the Bethe-Salpeter equation (on r2SCAN's bands) run on Na3TaO4 (P2/c), gap: G0W0 finished: BSE binding energy of the lowest singlet exciton = 1.923 eV, energy of the first bright exciton relative to the lowest singlet exciton = 125 meV, offset above S_1 of the lowest singlet exciton that is not optically dark = 21 meV, total oscillator strength per unit volume of the lowest-energy bright exciton = 0.14 per nm³, oscillator strength of the first bright exciton along its strongest polarization direction = 0.4 per nm³, ΔE_ST = 485.8 meV
r2SCAN+U run on NiSnO3 (R3c) finished: E_form = -1.65 eV per atom
r2SCAN run on Zn2In (11-23) surface (P63/mmc) finished: surface energy γ = 0.55 J/m^2
r2SCAN run on L12 Ni3Pt (Pm-3m) finished: mass density = 12.96 g/cm³, energy relative to competing phases = -10 meV/atom, cohesive energy per atom = 5.00 eV per atom, density of states at the Fermi level = 1.29 per eV per atom
r2SCAN+U run on Cu2FeRhO4 (P2/m) finished: volume = 11.5 A^3/atom
r2SCAN+rVV10 run on ZnIn2GeN4 (I-4) finished: net magnetic moment μ = 0.00 μB per atom
r2SCAN+U run on KLiV2Si4O12 (C2/m) finished: net magnetic moment μ = 0.00 μB per atom
HSE06 run on Be2(NH3)B4N4F4 (P3) finished: hole Fermi surface complexity factor (HSE06) = 6.4, HSE06 hole effective mass along the lightest direction = 0.63 m_0, min[E_VB1(k) − E_VB2(k)] for the top two valence bands near the VBM (HSE06) = 2.61 eV, assured HSE06 complexity factor for holes = 5.5, assured DOS mass m_d* for holes from HSE06 = 2.81 m_0